Simulation summary

Within PET-MAD-S 1.6 (machine-learned potential), tetragonal gallium aluminum arsenide (Ga2AlAs3) (I-4m2, tetragonal) ((001) in-plane biaxial strain of +2%) is found to have an E_strained − E_unstrained of 5.822 meV per atom and a mean in-plane stress σ_∥ (positive = tensile) of 2.011 GPa.

monoclinic N8O6ScSi6Y3 (Cm, monoclinic) (uniaxial strain ∥ [100]: +1%) was studied in SevenNet-0 (machine-learned potential), where its E_strained − E_unstrained equals 0.882 meV per atom and its stress along the uniaxial loading direction (positive for tension) equals 2.384 GPa.

Within rigid-ion Morse (force field), tetragonal zirconium dioxide (uniaxial strain ∥ [001]: +1%) (remark: doubtful) is found to have an E_strained − E_unstrained of 2.158 meV per atom and a stress along the uniaxial loading direction (positive for tension) of 6.263 GPa.

Within PBE+D3(BJ), monoclinic magnesium zinc chloride (MgZnCl4) (C2/m, monoclinic) ((100) in-plane biaxial strain of +0.8%) is found to have an E_strained − E_unstrained of 0.779 meV per atom and a mean in-plane stress σ_∥ (positive = tensile) of 0.708 GPa.